Calculated properties

With HSE06 on r2SCAN geometries, we obtain for an O atom (bonded to 2 Ga and 1 Zn; 3.50 Å from the defect) at an O vacancy holding one H (charge -1; as H on metal; the missing O was bonded to 3 Ga and 1 Zn; nearest metals Ga at 1.5 Å, Ga at 1.8 Å, Zn at 2.2 Å, Ga at 2.4 Å and Zn at 3.4 Å) in amorphous indium gallium zinc oxide with an atomic ratio of In:Ga:Zn = 1:4:1 (remark: such values missed their lab check; a learned potential made the glass; it may ionize in a larger cell; metals trap two of the electrons, and in HSE06 such forms are almost never as stable as charge +1) a ¹⁷O C_Q of -5.21 MHz. With HSE06, we obtain for the Ge-vacancy pair (Ge_La–V_La) in hexagonal La₂O₃ (P3̄m1, No. 164) (charge -1, spin 1/2, about C1 symmetry, nucleus: La with 7 O at 2.34 to 2.71 Å, 2.71 Å from the atom with the most spin) (remark: this charge is never the stable one; the isotropic part lacks core polarization) a lanthanum-139 principal hyperfine constant closest to zero of -15.3 MHz, a ¹³⁹La A-tensor principal component (intermediate in magnitude) of -16.6 MHz and a largest-magnitude principal value of the HFC tensor A(¹³⁹La) of -17.8 MHz. Calculations on the gas-phase reaction Al(GeH3)Cl2 → AlCl2 + GeH3 with a collision-limit estimate on PBE0-D3(BJ) (remark: not checked against measurements) yield a log10(k∞,max/s⁻¹) at 200 °C of -13.1, a log10(k∞,max/s⁻¹) at 300 °C of -7.7 and a log10(k∞,max/s⁻¹) at 400 °C of -4.0. Calculations on a Zn atom (neighbours O at 1.89, 1.94, 1.96 and 2.34 Å; nearest metal Ga at 2.89 Å) in amorphous indium gallium zinc oxide with an atomic ratio of In:Ga:Zn = 2:3:1 (defect-free, quenched sample 3) with HSE06 ΔSCF on r2SCAN geometries (remark: not checked against measurements; a learned potential made the glass) yield a ΔBE(Zn 2p) relative to the Zn mean in the defect-free film of -0.20 eV. Calculations on the non-polar Pbcn phase of HfO₂ with 6.25% of the cations replaced by In and 1.56% of the O sites vacant for charge compensation (clamped to the polar phase's (001) plane at -2% biaxial strain, in its own lowest orientation, one quasi-random Hf30In2O63 cell) with r2SCAN+rVV10 yield an effective coordination number of indium of 5.4, a mean bond length around In of 2.127 angstrom, an effective coordination number of hafnium of 5.7, a mean bond length around Hf of 2.072 angstrom, an effective coordination number of oxygen of 2.9 and a mean bond length around O of 2.076 angstrom. With r2SCAN, we obtain for an In atom (bonded to 4 O; to 5 O without the defect; 2.41 Å from the defect) at an O vacancy holding two H (charge +2; as one H on metal and a hydroxyl; the missing O was bonded to 2 In and 1 Ga; nearest metals Ga at 1.9 Å, In at 2.3 Å, In at 2.4 Å, In at 3.4 Å and Ga at 3.5 Å) in amorphous In-Ga mixed oxide with a molar In-to-Ga ratio of 1:2 (remark: such values missed their lab check, which had only other elements; a learned potential made the glass; includes a lasting rearrangement of the glass) a ¹¹⁵In C_Q of 436 MHz and an EFG tensor asymmetry of 0.42. With HSE06, we obtain for Be on Ga's site in beta-Ga2O3 (C2/m) (on the Ga site with 4 O neighbours at a mean 1.84 Å, net spin 2 μB at charge +1 and 1 μB at charge 0) (remark: the same atoms are lower as another defect; such energies were too low in their lab check) an Eem^vert (e⁻ capture, initial q = +1) of 2.34 eV. Calculations on an O vacancy near the interface of ZrO2/SiO2 on Si(001) (1.8 Å into the amorphous ZrO2 from interface 3, the second interface of SiO2 with ZrO2, at a site bonded to 3 Zr) with TASK (remark: one site in one model; shallow levels aren't counted; a lower structure may be missing) yield a stable charge state q for EF = EV (Si) of 2 e and a defect charge state with the Fermi level at the Si conduction band edge of 1 e. With LAK on r2SCAN geometries, we obtain for InGaZnO4 (R3m) with Ta on 11.1% of the Ga sites (1.4×10²¹ cm⁻³) (crystal with Ga and Zn in separate layers, periodic array of neutral dopants, at the undoped r2SCAN lattice, site symmetry m, no spin-orbit coupling) (remark: the same calculation in HSE06 missed its lab check; another form is close in energy, and other methods may prefer it) a conductivity effective mass along c (pristine host, rigid-band model, same electron density) of 0.957 mₑ and a conductivity effective mass perpendicular to c (pristine host, rigid-band model, same electron density) of 0.535 mₑ. Calculations on an O atom (bonded to 1 Ga and 3 Zn at 1.88 to 2.07 Å) in amorphous Ga-Zn mixed oxide with a molar Ga-to-Zn ratio of 1:5 (defect-free, quenched sample 6) with HSE06 on r2SCAN geometries (remark: such values missed their lab check; a learned potential made the glass; the sign means little, as η is near 1) yield a ¹⁷O C_Q of 2.91 MHz. With G0W0@ωB97X-D3(BJ)//ωB97X-D3(BJ), we obtain for gaseous Hf(NMe2)3(OSiH3) (name: tris(dimethylamido)(siloxo)hafnium) (remark: not checked against measurements) an IE of occupied level 1, numbered from the top with degenerate levels merged of 8.3 eV, an IE of occupied level 2, numbered from the top with degenerate levels merged of 10.8 eV, an IE of occupied level 3, numbered from the top with degenerate levels merged of 11.3 eV, an IE of occupied level 4, numbered from the top with degenerate levels merged of 13.0 eV, an IE of occupied level 5, numbered from the top with degenerate levels merged of 13.2 eV and an IE of occupied level 6, numbered from the top with degenerate levels merged of 13.8 eV. With r2SCAN-D4//ωB97X-D3(BJ), we obtain for the gas-phase adduct of Ti(NH₂)₂Br₂ with NH₃ preceding protonolysis to Ti(NH₂)₃Br and HBr (singlet) (remark: not checked against measurements) a H(298 K) − ΣH(free reactants, 298 K) of -58.3 kJ mol⁻¹. Calculations on the aqueous cleavage of the Si-C bond of Si(OH)3-CH2F (a cluster model of a low-k film, as made or after a plasma) by acid hydrolysis with H3O⁺ (3 further explicit waters, etchant at 1 mol/L, associative path) with DLPNO-CCSD(T)/CBS//B3LYP-D4 plus ωB97M-V/SMD solvation (remark: this method missed its lab check; probably too high, as the hydronium must stay beside the bond) yield a ΔG‡(25 °C, largest rise from reactants or any earlier minimum) of 201.2 kJ mol⁻¹ and a log10 of the Eyring rate constant per bond (s⁻¹) at 25 °C and 1 M etchant of -22.5. Calculations on a C atom (bonded to 3 H and C) of intact adsorbed EtCOOH on hydroxylated monoclinic ZrO2(-111), with 4.5 bridging OH per nm² (coverage 0.75 per nm²) with HSE06 ΔSCF on r2SCAN+rVV10 geometries (remark: its lab check passed, but had no case like this; at best metastable, as a reacted form is lower; a bond of the surface opens) yield a C 1s binding energy (referenced to the vacuum level of the adsorbate-free surface, calibrated to one measured line) of 289.95 eV. With r2SCAN+rVV10, we obtain for an isolated slab with 8 metal-atom layers built from bulk ferroelectric Pca21 HfO₂ in the (101) orientation (polar axis c, with 1 × (O added as a peroxide) on each face per 36 Å² cell) (remark: not checked against measurements; includes the effect of the field from its faces' net charge; it may have no barrier to the lower form; only metastable) a relative energy (vs. this slab's lowest-energy structure found) of 6 meV per cation. With a mean-field microkinetic model on RPBE//rev-vdW-DF2 (worse than guessing on published processes), we obtain for iridium thermal ALD on Ir(111), precursor Ir(CH₂CHCH₂)(CO)₃, second reactant O₂, third reactant CH₃OH (doses: 10 Pa for 2 s then 100 Pa for 10 s then 100 Pa for 10 s, with 5 s purges) (remark: this model missed its lab check; the model has no sink for the precursor's carbon, so any that stays limits growth; etching, with solid C favoured; that may be false, as this functional puts deposition too far uphill; etching may be this functional's error) a net Ir GPC at 100 °C of -33 atoms/nm² and a net Ir GPC at 200 °C of -1300 atoms/nm². Calculations on a Zn atom (bonded to 4 O; 2.52 Å from the defect) at an O vacancy with one H 2.2 Å away (charge -1; as H on metal; the missing O was bonded to 2 Ga and 1 Zn; the metals nearest to the vacant site are Ga at 1.6 Å, Ga at 1.6 Å, Zn at 2.1 Å, Ga at 3.2 Å and Zn at 3.4 Å) in InGaZnO₄ quenched into the amorphous state at 3 K ps⁻¹ with r2SCAN (remark: such values missed their lab check; a learned potential made the glass; metals trap two of the electrons, and in HSE06 such forms are almost never as stable as charge +1) yield a C_Q(⁶⁷Zn) of 35.5 MHz and an EFG tensor asymmetry of 0.06. Calculations on the reaction MoCp2Cl2* + H* → MoCpCl2* + CpH* on Mo(110) precovered with 11.4 H per nm² (1.75 nm² cell) with harmonic transition-state theory on rev-vdW-DF2 (remark: this method missed its lab check on clean surfaces' barriers; an adsorbed state may be short-lived; only an estimate, as no saddle converged; may be too fast, as any rise to the separated fragments isn't counted) yield a log10 k_fwd (s⁻¹ per site, unit coverages) at 200 °C of 4.7, a log10 k_fwd (s⁻¹ per site, unit coverages) at 300 °C of 6.4 and a log10 k_fwd (s⁻¹ per site, unit coverages) at 400 °C of 7.6. Calculations on Re_5 on α-cristobalite SiO₂(101) with 4.9 F/nm² (lowest flat-lying form) with r2SCAN+rVV10 yield a minimum Re-Re interatomic distance in the cluster of 2.23 angstrom, a shortest distance to a surface F atom of 2.41 angstrom, a cluster charge by Bader (QTAIM) partitioning of 0.17 e, a net Hirshfeld spin moment of the cluster of 2.9 Bohr magnetons and an adhesion energy from a single-point free-cluster reference at the supported geometry (positive if bound) of 0.99 eV. With r2SCAN-D4/SMD//B3LYP-D4, we obtain for the reaction of SiHF₂(SiH₃) with HOCl in water to give HCl and SiHF₂(OSiH₃) (undissociated molecules at 1 mol/L in pure water, no explicit solvent) (remark: checked against only a few measurements) a free-energy change ΔG from reactants to products at 25 °C of -460.6 kJ mol⁻¹. Calculations on the Pt interstitial (Ptᵢ) in tetragonal GeO₂ (in the growth that favours it most, with chemical potentials relative to the elements of 0 eV for Pt) with r2SCAN with HSE06 band edges (remark: a lower state may be missing; not checked against measurements) yield a formation energy (charge +2, Fermi level at VBM) of 2.88 eV, a formation energy (charge +1, Fermi level at VBM) of 5.80 eV, a formation energy (charge 0, Fermi level at VBM) of 8.73 eV and a formation energy with the Fermi level at midgap of 6.63 eV. Calculations on V_O near the interfaces of a Hf₀.₅Zr₀.₅O₂/SiO₂ bilayer on Si(001) (0.1 Å into the amorphous SiO2 from interface 2, the first interface of SiO2 with Hf0.5Zr0.5O2, at a site bonded to 1 Hf + 1 Si + 1 Zr, Fermi level at the VBM of Si, against O2 molecules) with HISS (remark: one site in one model; not converged with the cell's size; not checked against measurements) yield an E_f (q = +2) of 4.29 eV. Calculations on the step along [010] on the (100) surface of Ni (Fm-3m) (unreconstructed, one layer high, from the vicinal (501) surface with terraces 8.7 Å wide, for the Ni atom with 11 neighbours within 2.94 Å) with PBEsol yield a displacement Δz from the ideal bulk site along the outward normal of the vicinal surface of 0.04 angstrom, an average bond length change relative to bulk of -0.5 %, an occupied d-band center relative to the Fermi level of -2.05 eV and a local magnetic moment of 0.65 Bohr magnetons. With PBEsol, we obtain for the band of the Al-O stretch of O bonded to two Al and Hf (one mode per cell) at the reacting site after the step O-H* + HfCl4 → O-HfCl3* + HCl on a-Al₂O₃ (7.2 OH/nm²) (1.1 nm² cell) (remark: such values missed their lab check in r2SCAN+rVV10; one small patch, and a learned potential made the glass; other bonds also changed, which the equation doesn't show; the product may have lower forms) a band position (harmonic approximation) of 666 1/cm.